## LaH2Br (R-3m)
HSE results
theoretical lowest direct bandgap: 3.51 eV

## Cs2SiF6 (Fm-3m)
HSE results
theoretical lowest direct bandgap: 9.55 eV

## CsAu2Sb (I41/amd)
HSE results
theoretical lowest direct bandgap: 1.76 eV
volumetric mass density: 6.49 g/cm3
energy relative to competing phases: -8 meV per atom

## CsMnS2 (P-1)
r²SCAN results
theoretical lowest direct bandgap: 0.43 eV